Computed values

Q: What does r2SCAN give for monoclinic Pd₃Zn₂Zr₂ (space group C2/m)?
A: The ratio of absorption cross-section to particle volume for a small sphere suspended in water at wavelengths of 400 to 700 nm is 17 μm²/μm³ and the ratio of absorption cross-section to particle volume for a small sphere suspended in water at wavelengths of 700 to 1350 nm is 5.5 μm²/μm³.